Calculated properties

HSEsol gives a Na2PtS2(010) slab (No. 71) (9.9 Å film) an ionization energy of 5.36 eV.
r²SCAN gives a Rb2Sb2Al2O7(10-11) slab (No. 164) (12.7 Å film) an ionization energy of 4.91 eV.
GGA-PBEsol gives the (11-20) surface of BaIrPtO6 (P312) (10.6 Å film) an ionization energy of 5.50 eV.
rev-vdW-DF2 predicts that the (110) surface of GaAlSb2 (Pca21) (10.6 Å film) has an ionization energy of 4.54 eV.
PBEsol+D3(BJ) predicts that a GaAl2As3(010) slab (No. 31) (12.1 Å film) has an ionization energy of 5.12 eV.
HSE predicts that a neutral missing H atom in a sheet of VSe2H (48-atom cell) has an ionization energy of 6.05 eV.
r2SCAN+rVV10 predicts that Br-site S (next to 1 Ca and 2 Pb) in a sheet of Ca2PbBr6 (1 in 18) has an ionization energy of 6.86 eV.
r²SCAN predicts that a Ga4BAs4Sb(11-20) slab (No. 160) (3.9 Å film) has an ionization energy of 5.51 eV.
SOGGA predicts that a Ga6P5As(10-10) slab (No. 157) (17.4 Å film) has an ionization energy of 5.10 eV.
HSEsol gives a Ba2InPbP(010) slab (No. 11) (9.5 Å film) (remark: doubtful: this k-mesh is coarse for a metal) an ionization energy of 3.39 eV.
HSE predicts that a MoGaO3(001) slab (No. 15) (7.8 Å film) (remark: not the ground state; doubtful) has an ionization energy of 4.54 eV.
TASK predicts that a sheet of HfSeH2 (No. 166) (1 layer) has an ionization energy of 5.91 eV.
HSEsol gives the (100) surface of Cd2STe (Pmn21) (10.9 Å film) an ionization energy of 6.12 eV.
HSE gives a (110) film of Ga2PAs (about 10 Å thick, with Sb for the outermost As) an ionization energy of 5.01 eV.
HSE predicts that Re-site Bi in a sheet of ReOF2 (1 in 8) (remark: doubtful) has an ionization energy of 7.26 eV.
r²SCAN predicts that a bismuth selenide iodide(010) slab (No. 62) (8.5 Å film) has an ionization energy of 6.12 eV. Experiment gives BiSeI (Pnma) an ionisation energy of 6.3 eV (approximate; BiOI contamination observed on sample surface).
optB88-vdW gives a sheet of SnB2O3F2 (No. 157) (1 layer) (remark: doubtful) an ionization energy of 10.44 eV.
r2SCAN+D3(BJ) gives the (100) surface of NaCuZrTe3 (Pnma) (22.1 Å film) an ionization energy of 3.59 eV.
r²SCAN gives a (11-20) film of RbBS2 (about 8 Å thick, with Cs for the outermost Rb) an ionization energy of 4.01 eV.
rVV10 gives a sheet of germanium monophosphide (No. 160) (3 layers) (remark: doubtful) an ionization energy of 5.01 eV.
rev-vdW-DF2 predicts that a sheet of SnInS2Br (P21/m) (1 layer) has an ionization energy of 6.32 eV.
TASK predicts that a CsPrS2(11-20) slab (No. 166) (4.2 Å film) has an ionization energy of 3.23 eV.
HISS gives a (110) film of RbScO2 (about 10 Å thick (on the ordered crystal's own axes), with Na for the outermost Rb) an ionization energy of 6.27 eV.
HSE predicts that a CdZn3O4(100) slab (No. 121) (11.7 Å film) has an ionization energy of 7.20 eV.
GGA-PBEsol gives a Ca2ScBiO6(010) slab (No. 14) (8.6 Å film) an ionization energy of 6.08 eV.
rev-vdW-DF2 gives a BaAu2P4(100) slab (No. 70) (4.9 Å film) an ionization energy of 4.05 eV.
HSE predicts that a PbSn2Te3(010) slab (No. 71) (6.3 Å film) has an ionization energy of 4.33 eV.
r²SCAN gives a Tl2ReCl6(111) slab (No. 225) (11.2 Å film) (remark: not the ground state) an ionization energy of 6.16 eV.
MVS gives a Pb3Sn2Se2Te3(110) slab (No. 12) (8.3 Å film) an ionization energy of 4.76 eV.
r²SCAN predicts that an argentous fluoride(10-10) slab (No. 194) (7.9 Å film) has an ionization energy of 5.33 eV.
r2SCAN+D3(BJ) predicts that a pseudobrookite Sc2TiO5(001) slab (15.0 Å film) has an ionization energy of 7.57 eV.
HSE12s gives a sheet of Mo2S3Te (No. 12) (2 layers) an ionization energy of 6.39 eV.